Task: estimate the PBE+D4 result for alpha-quartz SiO2 (biaxially strained by +0.5% in the (0001) plane) (remark: doubtful: the differences between the cells may be largely numerical noise or rounding).
Answer: me* 0.50 m0
As measured, SiO2 (amorphous) has an electron mass of 0.5 m_e (film, tunnelling effective mass, thermally grown thin oxide, Fowler-Nordheim tunnelling).

Q: What does GGA-PBE give for cubic perovskite BaTiO3 (remark: doubtful: the differences between the cells may be largely numerical noise or rounding)?
A: The me* is 0.60 m0.
Measurements on BaTiO3 (P4mm) find an electron mass of 6.5 m_e.